Calculated properties

## Ti-for-Hf substitution in a monoclinic HfO$_{2}$(010) stack with TiN(001) electrodes on both sides, in m-HfO$_{2}$, 3.3 Å from the outermost atomic plane of the electrode at interface 1, coordinated by 7 O, 9.4×10¹³ cm⁻²
DFT-HSE06 results
remark: one site in one model; includes another atom's leaving its site; includes a wider rearrangement of the stack; its own relaxation would lower it; a hybrid's energy for a metal is a doubtful reference; not checked against measurements
formation energy at the electrode's Fermi level (against hcp Ti and hcp Hf): 1.02 eV

## W on Zr's site in a stack of orthorhombic Hf0.5Zr0.5O2 between W(001) electrodes with 6.0 more O per nm², 2.6 Å from the outermost electrode plane at interface 1, site bonded to 7 O, 7.5×10¹³ cm⁻²
DFT-HSE06 results
remark: one site in one model; a hybrid's energy for a metal is a doubtful reference; not checked against measurements
formation energy at the electrode's Fermi level (against bcc W and hcp Zr): 5.66 eV

## oxygen vacancy in TiN(001)/m-ZrO$_{2}$(010)/TiN(001) stack with 5.5 extra O atoms per nm², in m-ZrO$_{2}$, 9.7 Å from the outermost atomic plane of the electrode at interface 2, coordinated by 4 Zr, 9.2×10¹³ cm⁻²
DFT-r2SCAN results
remark: one site in one model; not checked against measurements
formation energy at the metal gate Fermi level, chemical potential from O$_{2}$ molecules: 6.37 eV
scavenging energy of this site's O into the electrode onto an inner N site, the displaced N moving towards or into the interface (negative if favorable): 5.51 eV
O scavenging energy, site to pre-existing electrode N vacancy (negative if favorable): 1.52 eV
energy change on moving this site's O atom to the closer interface (negative if energetically favorable): 4.50 eV

## Mg on Al's site in a stack of amorphous Al2O3 between Mo(110) electrodes, 2.9 Å from the electrode's outer plane at interface 1, at a site bonded to 4 O, 8.9×10¹³ per cm²
LAK results
remark: one site in one model; includes another atom's leaving its site; includes a wider rearrangement of the stack; not checked against measurements
formation energy at the electrode's Fermi level (against hcp Mg and fcc Al): 0.17 eV

## interstitial O in a stack of orthorhombic Hf0.5Zr0.5O2 between TiN(111) electrodes with 5.6 more O per nm², located in the electrode at a distance of 2.6 Å from interface #1, areal concentration 6.3×10¹³ cm⁻²
LAK results
remark: one site in one model; not checked against measurements
formation energy at the metal gate Fermi level, chemical potential from O$_{2}$ molecules: 1.47 eV

## N_O in W(110)/m-HfO$_{2}$(010)/W(110) (O excess of 5.6 nm⁻²), 1.7 Å from the terminating plane of the electrode at interface 1, local bonding 2 Hf + 2 W, density per area 9.4×10¹³ cm⁻²
LAK results
remark: one site in one model; not checked against measurements
defect formation energy at the electrode Fermi level, referenced to N$_{2}$ and O$_{2}$ molecules: 2.63 eV

## H on O's site in a stack of monoclinic HfO2(010) between Mo(110) electrodes with 5.6 more O per nm², 1.8 Å from the electrode's outer plane at interface 1, at a site bonded to 2 Hf + 1 Mo, 9.4×10¹³ per cm²
DFT-HSE06 results
remark: one site in one model; not checked against measurements
defect formation energy at the electrode Fermi level, referenced to H$_{2}$ and O$_{2}$ molecules: 3.88 eV

## interstitial N in a stack of monoclinic HfO$_{2}$(001) sandwiched between Ti$_{3}$AlC(001) electrodes, in the terminating plane of the electrode at interface 1, density 7.5×10¹³ cm⁻²
DFT-HSE06 results
remark: one site in one model; run without spin; not checked against measurements
formation energy at the metal gate Fermi level, chemical potential from N$_{2}$ molecules: -2.63 eV